DFT results

| Compound | Space group | System | Theory | Remark | Result |
|---|---|---|---|---|---|
| Rb2Bi4Se7 | P21/m | - | HSE06 hybrid DFT | - | calculated E_g^dir 1.19 eV |
| TiGe11N16 | Pm | (10-2) surface | r2SCAN meta-GGA | may be polar | surface energy γ 1.60 J/m^2 |